1. SbVSe4 (P-6m2): LDA net magnetic moment μ 0.13 μB per atom
2. GaAlAsSb (P3m1): PET-OMAD-S (machine-learned potential) mean atomic volume 25.6 Å³/atom